Calculated properties

Crystal & Space group & System & Functional & Remark & Result \\
\hline
tungstenite (tungsten disulfide) & P63/mmc & C_S–C_S complex, 2H polytype, at the measured lattice, charge -2, D3h symmetry, local vibrational mode: the 3rd highest of 5, shared by the defect's C and C & HSE06 hybrid DFT & - & harmonic wavenumber 708 cm-1 \\
prereaction complex for the ligand exchange RuH2Cl2(g) + SiH4(g) → RuH3Cl(g) + SiH3Cl(g) & - & triplet spin state & ωB97X-D3(BJ) & - & Ru-Cl distance (bond that the reaction breaks) 2.22 Å; Ru-Cl Mayer bond order (bond that the reaction breaks) 1.04; Si-H distance (bond that the reaction breaks) 1.51 Å; Si-H Mayer bond order (bond that the reaction breaks) 0.81; Ru-H distance (bond that the reaction forms) 2.19 Å; Ru-H Mayer bond order (bond that the reaction forms) 0.14 \\
W on Ga's site with added F near the interface of amorphous HfO2 on amorphous InGaZnO4 & - & 1.4 Å into the amorphous InGaZnO4 from interface 1 & HSE06 hybrid DFT & one site in one model; this method missed its lab check & isotropic W-183 hyperfine coupling of the atom with the most spin (charge state +1) -165.9 MHz \\
4H-SiC & P63mc & Cl on C's site next to interstitial F, 4H polytype, charge +1, spin 1/2, on the hexagonal site of C, about C1 symmetry, nucleus: C with 4 Si at 1.86 to 1.90 Å, 4.38 Å from the atom with the most spin & r2SCAN on HSE06 geometries & - & net spin on the atom (in its Voronoi cell) 0.013 electrons \\